{"formula": "InGaZnO4 in the amorphous phase", "case": "O atom (bonded to 1 In, 1 Ga and 1 Zn; to 1 In, 1 Ga and 2 Zn without the defect; 1.74 Å from the defect) at an O vacancy (charge +2; the missing O was bonded to 2 Ga and 1 Zn; nearest metals Zn at 1.8 Å, Ga at 2.2 Å, Ga at 2.3 Å, Zn at 2.9 Å and Zn at 3.4 Å)", "xc": "r²SCAN", "remark": "not checked against measurements; a learned potential made the glass; without the cell's charged background, about 0.2 eV higher per unit of positive charge; with the core hole its sign may differ", "initial-state O 1s binding-energy shift (relative to its element's mean in the defect-free film) [eV]": -0.01, "initial-state O 1s binding-energy shift (relative to the same atom without the defect) [eV]": -0.58}